Simulation summary

At the PBEsol on HSE06 geometries level, the F–Si complex ($\mathrm{F_{O}}$–$\mathrm{Si_{Ge}}$) in α-quartz GeO$_{2}$ (charge 0, spin 1/2, about C1 symmetry, nucleus: F with 1 Si at 1.60 Å, part of the defect, 2.54 Å from the atom with the most spin) (remark: this charge is never the stable one; in a test radical the isotropic part was over 25% off the all-electron value) shows a ¹⁹F isotropic hyperfine interaction A$_{iso}$ of 575 MHz and an axial component b of the fluorine-19 hyperfine interaction (A∥ = a$_{iso}$ + 2b) of 83.3 MHz.